ScPdAg2 (Pmmn) by r2SCAN → mean interband ε2 from 800 to 2500 nm 26
Ni3RuSi2 (Pmc21) by r2SCAN → mean interband ε2 from 800 to 2500 nm 39